{"formula": "Ba2PtSi", "sg": "Amm2", "case": "Cs substitutional on Ba (CsBa) (next to 6 Ba, 3 Pt and 4 Si), 1 in 16", "xc": "PBEsol", "energy of substitution [eV]": 1.2}
{"formula": "PRh3Y", "sg": "I4mm", "case": "Co substitutional on Rh (CoRh) (12-fold site), 1 in 15", "xc": "HSE06", "energy of substitution [eV]": 1.7}
{"formula": "Pd5Zn6", "sg": "C2/m", "case": "Pt substitutional on Pd (PtPd) (site 3 of 3), 1 in 15", "xc": "HSE06", "energy of substitution [eV]": -0.1}
{"formula": "GaO4ScZn", "sg": "Imma", "case": "Cd substitutional on Ga (CdGa), 1 in 4", "xc": "OFR2", "remark": "doubtful: it includes the strain energy of another functional's geometry", "energy of substitution [eV]": 3.7}